At the r2SCAN level, a Ga atom (bonded to 4 O; 3.67 Å from the defect) at an O vacancy holding two H (charge +2; as one H on metal and a hydroxyl; the missing O was bonded to 2 In and 2 Zn; nearest metals Zn at 1.7 Å, Zn at 1.9 Å, In at 2.9 Å, In at 3.4 Å and Ga at 3.5 Å) in amorphous InGaZnO4 (cooled at 270 K/ps) (remark: not checked against measurements; a learned potential made the glass; includes a lasting rearrangement of the glass; without the cell's charged background, about 0.2 eV higher per unit of positive charge; with the core hole its sign may differ) shows a Ga 1s binding energy shift without final-state effects, relative to the Ga average in the defect-free film of 0.14 eV and a ΔE_B(Ga 1s, initial state) with respect to the same site in the defect-free cell of -0.13 eV.